Crystal & Symmetry & Case & Method & Remark & Result \\
\hline
bare W(110) & - & gain peak (mostly the C-O stretch of O bonded to C and W; the higher in wavenumber of 2 such) in the infrared difference spectrum (after less before, reacting groups only, field normal to the surface, 20 cm-1 line width) of the step Ru(dmbd)(CO)3 → Ru(dmbd)(CO)2* + CO* (dmbd = 2,3-dimethylbutadiene), 1.1 nm² cell & r2SCAN+rVV10 & such values missed their lab check in r2SCAN+rVV10; the product may have lower forms & vibrational frequency in the harmonic approximation 1446 cm-1 \\
α-cristobalite SiO2(101) with 4.9 single silanols per nm² & - & band of the O-H stretch of OH bonded to Si (one mode per cell) at the reacting site after the step Ta-O-H* + HfCl4 → Ta-O-HfCl3* + HCl (earlier: TaCl5 binds at O-H and loses Cl as HCl, then H2O replaces the grafted group's Cl with OH, releasing HCl (four times)), 1.6 nm² cell & r2SCAN+rVV10 & such values missed their lab check in r2SCAN+rVV10; the product may have lower forms & vibrational frequency in the harmonic approximation 3797 cm-1; band position with Morse anharmonic correction 3607 cm-1; harmonic freq. (deuterated, H → D) 2766 cm-1 \\
Ru(0001) (clean) & - & band of the symmetric C-H stretch of CH3 bonded to three Ru (one mode per cell) at the reacting site after the step InMe3 → InMe2* + Me*, 1.0 nm² cell & PBEsol & such values missed their lab check in r2SCAN+rVV10; the product may have lower forms & vibrational frequency in the harmonic approximation 2645 cm-1 \\
La2O3(0001) (hexagonal, hydroxylated, 10.0 OH/nm²) & - & band of the bend of OH bonded to Hf and two La (the 3rd highest in wavenumber of 3 such; one mode per cell) at the reacting site before the step O-H* + O-HfCl3* → (O)2HfCl2* + HCl (earlier: HfCl4 binds at O-H and loses Cl as HCl), 1.2 nm² cell & r2SCAN+rVV10 & such values missed their lab check in r2SCAN+rVV10; one of several forms of this termination & vibrational frequency in the harmonic approximation 742 cm-1; harmonic freq. (deuterated, H → D) 545 cm-1 \\
TiN(111) with a full layer of O on the sites of the next N layer and H on one O in three & - & gain peak (mostly the antisymmetric C-H stretch of CH3 bonded to Si) in the infrared difference spectrum (after less before, reacting groups only, field normal to the surface, 20 cm-1 line width) of the step O-H* + SiMe3(NMe2) → O-SiMe3* + HNMe2, 0.9 nm² cell & r2SCAN+rVV10 & such values missed their lab check in r2SCAN+rVV10; an idealized termination; the product may have lower forms & vibrational frequency in the harmonic approximation 3097 cm-1 \\
molybdenite (molybdenum disulfide) & P63/mmc & Se–N complex (Se_S–N_S), 2H polytype, at the measured lattice, charge 0, C1 symmetry, local vibrational mode: the highest of 4 & RPBE & - & vibrational frequency in the harmonic approximation 578 cm-1 \\
cubic carbon & Fd-3m & C–Ge complex (C_i–Ge_C), charge +1, C1 but nearly Cs symmetry, local vibrational mode: the highest of 3 found about its light atoms, mainly a stretch of C-C & HSE06 at r2SCAN's lattice & - & vibrational frequency in the harmonic approximation 1888 cm-1 \\
Rh(111) (clean) & - & band of the antisymmetric deformation of CH3 bonded to Al and Rh (mixed with the antisymmetric deformation of CH3 bonded to Al; the higher in wavenumber of 2 such; one mode per cell) at the reacting site before the step Cl* + AlMe2* → AlMe2Cl (earlier: AlMe2Cl monomer dissociates at its bond to Cl), 1.0 nm² cell & r2SCAN+rVV10 & such values missed their lab check in r2SCAN+rVV10 & vibrational frequency in the harmonic approximation 1442 cm-1; harmonic freq. (deuterated, H → D) 1041 cm-1 \\
hydroxylated m-HfO2(-111) surface (OH coverage: 2.3 nm⁻² terminal, 2.3 nm⁻² bridging) & - & band of the rock of CH3 bonded to C (mixed with the twist of CH2 bonded to C and Ga; bend of OH bonded to Ga and Hf; 4 modes per cell) at the reacting site after the step O-H* + GaEt3 → O-GaEt2* + C2H6, 1.3 nm² cell & rev-vdW-DF2 & such values missed their lab check in r2SCAN+rVV10; the product may have lower forms & intensity-weighted band centre (harmonic) 929 cm-1 \\
monoclinic gallium oxide & - & C–C complex (C_O–C_O), charge +1, at a 3-fold site of O, Ci symmetry, local vibrational mode: the only one, mainly a stretch of C-C & HSE06 at r2SCAN's lattice & its lab check passed, but had no case like this & vibrational frequency in the harmonic approximation 1695 cm-1 \\
Si(100)-(2×1), with one H on each dimer atom & - & band of the bend of CH bonded to two C (the 7th highest in wavenumber of 9 such; one mode per cell) at the reacting site after the step Si-H* + SiPh(OMe)3 → Si-SiPh(OMe)2* + MeOH, 1.2 nm² cell & PBEsol & the product may have lower forms & vibrational frequency in the harmonic approximation 836 cm-1 \\
HfZrO4 & Pc & Al on Hf's site next to Si on Hf's site, polar orthorhombic phase, Hf and Zr in alternate (001) planes, charge -1, C1 symmetry, local vibrational mode: the 2nd highest of 3, mainly a stretch of O-Si & r2SCAN & its lab check passed, but had no case like this & vibrational frequency in the harmonic approximation 888 cm-1; harmonic wavenumber for ²⁸Si → ³⁰Si isotopic substitution at the Si atom of the defect 883 cm-1; ¹⁸O-labelled mode wavenumber in the harmonic approximation (label replacing one ¹⁶O at 1.65 Å from the Si of the defect) 860 cm-1 \\